A C atom (bonded to 3 H and C) of intact adsorbed EtOH on pristine (1-102) facet of α-phase Al2O3 (coverage 0.82 per nm²) was studied in r2SCAN+rVV10, where its shortest C–H bond length equals 1.09 Å, its length of the longest carbon–hydrogen bond equals 1.10 Å, its bond length d(C-C) equals 1.51 Å and its vertical position with respect to the top non-H surface atom prior to adsorption equals 2.3 Å.
gaseous BHMe2 (name: dimethylborane) was studied in binary-encounter-Bethe (BEB) theory on Hartree-Fock orbitals with an ωB97M-V threshold (remark: this method missed its lab check), where its maximum total ionisation cross section by electron impact equals 8.23 Å².
Within HSE06 ΔSCF on r2SCAN+rVV10 geometries, a Cl atom (no bond to the surface; accepting 3 H bonds from O) of reacted SiH2Cl2 (split into ClH2Si (on O) and Cl (with no bond to the surface)) on AlN(0001) with OH (θ = 3/4) and H2O (θ = 1/4) coadsorbed on separate top-layer Al atoms (coverage 1.00 per nm²) (remark: not checked against measurements; the slab has an unscreened polarization field; the surface is metastable, as it has a lower form; other products may be lower) is found to have a Cl 2p3/2 core-electron binding energy shift (ΔCEBE) relative to Cl bound to Si in an isolated SiH2Cl2 molecule of -4.16 eV.
The removal of one surface atom as SiF(g) on (11-20) face of 4H-SiC, initially bare, after uptake of 7.5 F per square nanometre (1.07 nm² cell) was studied in RPBE//r2SCAN+rVV10 (remark: not checked against measurements; an upper bound), where its lowest removal energy found among the sites, with any ligands supplied by the surface equals 3.25 eV.
An O atom (bonded to 2 Al at 1.82 to 1.91 Å and 1 Ga at 1.95 Å; 3.6 Å from the defect's centre; 1.2 Å into the amorphous Al2O3 from the interface) at a Ga dangling bond (backed by two As and one O) with added Cl (charge 0; 0.2 Å into the GaAs from the interface) in a stack of Al2O3 on Ga-terminated GaAs(001) was studied in HSE06 (remark: one small model of the interface), where its IAO-derived net atomic charge q(O) in the ground state equals -0.84 e.
The removal of one surface atom as RhBr(g) on rhodium (111) surface, bare before adsorption, with 8.0 × 10¹⁴ Br atoms/cm² adsorbed (0.75 nm² cell) was studied in RPBE//r2SCAN+rVV10 (remark: not checked against measurements; an upper bound; r2SCAN+rVV10's magnetism here may be an artefact), where its lowest removal energy found among the sites, with any ligands supplied by the surface equals 3.36 eV.
the elementary step Ru(CH2CHCHCH2)(CO)3* → Ru(CH2CHCHCH2)(CO)2* + CO* on Ru(0001) in the presence of 7.5 preadsorbed CO per nm² (1.59 nm² cell) was studied in rev-vdW-DF2 (remark: this method missed its lab check on clean surfaces' barriers; the saddle has no imaginary mode on a rigid slab), where its activation energy from the adsorbed reactant equals 0.03 eV and its transition-state energy relative to the gas-phase reactant equals -3.12 eV.
Within r2SCAN+rVV10, the reaction SiHCl3(g) → SiHCl2* + Cl* (dissociative adsorption; SiHCl2 goes to the Ge atom and Cl to the Sn atom) at neighbouring atoms of two dimers in one row (bare Ge and bare Sn) on H-terminated Ge(001)-(2×1) except at the reaction site (2.56 nm² cell) (remark: not checked against measurements) is found to have an adsorption energy of the reactant before it reacts (negative values mean binding) of -0.50 eV and a product energy referenced to the separated reactants of -1.66 eV.